With HSE, we obtain for ordered Hf0.5Zr0.5Si0.5Ge0.5O4 (No. 119) (remark: doubtful: it includes the strain energy of another functional's geometry) an E_mix (ref. HfZrSi2O8 and HfZrGe2O8, both I-4m2) of 6.003 meV/atom.
With GGA-PBE, we obtain for ordered Hf0.5Zr0.5Si0.25Ge0.75O4 (No. 115) (remark: doubtful: it includes the strain energy of another functional's geometry) an E_mix (ref. HfZrSi2O8 and HfZrGe2O8, both I-4m2) of 4.512 meV/atom.